Within HSE, LiTbO2 (space group Pnma, orthorhombic) (remark: 4f levels left out) is found to have a calculated E_g of 6.23 eV.

Within strained cells' stresses (r²SCAN+rVV10), Mg3Te2Se (space group Cmc21, orthorhombic) (temperature: 600, bands: hse06, carriers: holes, doping: 19) is found to have a longitudinal elastic constant c_l (input to AMSET) of 61 GPa.